Formula, System, Method, Remark, Result
adsorbate layer of CH₃O on CoSi₂(111) with Si termination, 1.12 nm² cell, RPBE//rev-vdW-DF2, not checked against measurements; the surface itself rearranges; the thin slab's top layer has slid, "average formation energy ΔE_form per adsorbed species at 6.3 adsorbates/nm², with gaseous CH₄, H₂O and H₂ as references 0.80 eV; average formation energy ΔE_form per adsorbed species at 8.1 adsorbates/nm², with gaseous CH₄, H₂O and H₂ as references 0.86 eV; average formation energy ΔE_form per adsorbed species at 9.0 adsorbates/nm², with gaseous CH₄, H₂O and H₂ as references 1.10 eV; average formation energy ΔE_form per adsorbed species at 9.9 adsorbates/nm², with gaseous CH₄, H₂O and H₂ as references 1.25 eV"
atomic F adlayer on Mo/N-terminated β-Mo₂N(001), 1.08 nm² cell, optB88-vdW//rev-vdW-DF2, "not checked against measurements; the surface itself rearranges; may be far too high, as forms that rebuild the surface were set aside", "E_form per adsorbate (mean, 22.2 nm⁻², F₂(g) reference) -2.58 eV"
adlayer of atomic Si on Ni-terminated δ-Ni₂Si(100) (axes b < a < c), 1.05 nm² cell, rev-vdW-DF2, not checked against measurements, "mean reaction energy per adsorbate for forming the adlayer from SiH₄(g) and H₂(g), at 1.0 nm⁻² -0.67 eV; mean reaction energy per adsorbate for forming the adlayer from SiH₄(g) and H₂(g), at 3.8 nm⁻² -0.71 eV; mean reaction energy per adsorbate for forming the adlayer from SiH₄(g) and H₂(g), at 7.6 nm⁻² -0.69 eV; mean reaction energy per adsorbate for forming the adlayer from SiH₄(g) and H₂(g), at 9.6 nm⁻² -0.62 eV; mean reaction energy per adsorbate for forming the adlayer from SiH₄(g) and H₂(g), at 11.5 nm⁻² -0.59 eV; mean reaction energy per adsorbate for forming the adlayer from SiH₄(g) and H₂(g), at 13.4 nm⁻² -0.55 eV"
MeCp* layer on Ir(111), 1.03 nm² cell, RPBE//rev-vdW-DF2, "not checked against measurements; a forced packing, past saturation", "mean reaction energy per adsorbate for forming the adlayer from CH₄(g) and H₂(g), at 3.9 nm⁻² 7.86 eV"
atomic C adlayer on Hf/N-terminated HfN(100), 1.03 nm² cell, rev-vdW-DF2, not checked against measurements; the program warned about an electronic state, "mean reaction energy per adsorbate for forming the adlayer from CH₄(g) and H₂(g), at 1.0 nm⁻² 2.64 eV; mean reaction energy per adsorbate for forming the adlayer from CH₄(g) and H₂(g), at 3.9 nm⁻² 2.49 eV; mean reaction energy per adsorbate for forming the adlayer from CH₄(g) and H₂(g), at 5.8 nm⁻² 2.73 eV"
adsorbate layer of CHC on Mo₃Si(110) with Si termination, 1.35 nm² cell, optB88-vdW//rev-vdW-DF2, not checked against measurements; the surface itself rearranges, "mean reaction energy per adsorbate for forming the adlayer from CH₄(g) and H₂(g), at 7.4 nm⁻² 2.95 eV; mean reaction energy per adsorbate for forming the adlayer from CH₄(g) and H₂(g), at 8.1 nm⁻² 3.06 eV; mean reaction energy per adsorbate for forming the adlayer from CH₄(g) and H₂(g), at 8.9 nm⁻² 3.18 eV; mean reaction energy per adsorbate for forming the adlayer from CH₄(g) and H₂(g), at 11.8 nm⁻² 3.41 eV"
MeCp* layer on Rh(111), 1.01 nm² cell, RPBE//rev-vdW-DF2, not checked against measurements, "mean reaction energy per adsorbate for forming the adlayer from CH₄(g) and H₂(g), at 1.0 nm⁻² 6.36 eV; mean reaction energy per adsorbate for forming the adlayer from CH₄(g) and H₂(g), at 2.0 nm⁻² 6.56 eV; mean reaction energy per adsorbate for forming the adlayer from CH₄(g) and H₂(g), at 3.0 nm⁻² 7.09 eV"
NiAl(110) (Al/Ni termination) with a cyclopentadienyl adlayer, 1.64 nm² cell, optB88-vdW//rev-vdW-DF2, not checked against measurements, "mean reaction energy per adsorbate for forming the adlayer from CH₄(g) and H₂(g), at 5.5 nm⁻² 6.32 eV"